First-principles data

Within HSE06 with spin–orbit coupling, hole transport in C₆H₈Cl₂N₂O₂Zn in Pc, no. 7 (remark: The holes are so heavy that they may hop rather than move in bands, which the calculation assumes) is found to have a thermoelectric power at 300 K and a carrier density of 1e+18 cm⁻³ of 740 uV/K, a thermoelectric power at 300 K and a carrier density of 1e+19 cm⁻³ of 542 uV/K, a thermoelectric power at 300 K and a carrier density of 1e+20 cm⁻³ of 344 uV/K and a thermoelectric power at 300 K and a carrier density of 1e+21 cm⁻³ of 147 uV/K.